When orthorhombic Fe2PtPdNi4 [#47] (cell parameters taken from Fe2CoPdNi4) is calculated with PBEsol, the density of states within about 0.2 eV of the Fermi level is 0.791 states/eV per atom, the spin polarisation near the Fermi level is -60.50 % and the largest spin moment on one atom is 2.871 μB. We ran rev-vdW-DF2 on WRuO4 [Cmmm] (+2% biaxial strain in the (010) plane, other dimensions held) and found that its density of states within about 0.2 eV of the Fermi level is 0.494 states/eV per atom.